Calculations on TaF5 adsorbed on Si-terminated TaSi2(10-12) precovered with 6.5 I per nm² (1.53 nm² cell) with RPBE//rev-vdW-DF2 (remark: the same calculation in rev-vdW-DF2 missed its lab check on clean surfaces; the surface itself rearranges; an adsorbed state may be short-lived; the search may have missed a lower arrangement of the layer) yield an adsorbate binding energy (negative = attractive) of 0.14 eV.

With harmonic transition-state theory on r2SCAN+rVV10//rev-vdW-DF2, we obtain for the decomposition HCOOH* → HCO* + OH* at 1.8 (EtCp) nm⁻² precoverage on Ru(10-15) (periodic surface cell of 1.69 square nanometres) (remark: the same calculation in rev-vdW-DF2 missed its lab check on clean surfaces' barriers; any barrier to entering the layer is left out) a base-10 logarithm of the reaction probability per incident gas molecule at 300 °C, if not blocked by the layer of 0.0.